At the DFT (r2SCAN) level, Al$_2$Si$_2$O$_7$ in C2/c shows a minimum matching area on Si(001) within 2% lattice mismatch of 237 Å² and an in-plane strain for the best simple epitaxial match to the silicon (001) substrate of 10.2 %.
At the DFT (r2SCAN) level, Ga$_2$Si$_2$O$_7$ in C2/c shows a minimum matching area on Si(001) within 2% lattice mismatch of 163 Å² and an in-plane strain for the best simple epitaxial match to the silicon (001) substrate of 9.9 %.